DFT results

When Y3In3HfSe8 (R-3m) (at 300 K) is calculated with r²SCAN+rVV10, the 100 × F_cubic/F_harmonic at classical thermal displacements is 20, the four-phonon percentage of the total scattering rate of heat-carrying phonons is 24 and the percent of lattice heat conduction due to interband phonon tunneling is 24.